{"compound": "zirconium silicon sulfide", "space_group": "P4/nmm, tetragonal", "method": "r2SCAN", "ρph(300 K) along the most conductive axis [uOhm cm]": 13.76}
{"compound": "BiBrSb2Te", "space_group": "R3m, rhombohedral", "method": "rev-vdW-DF2", "cell volume per atom [Å^3/atom]": 34.1}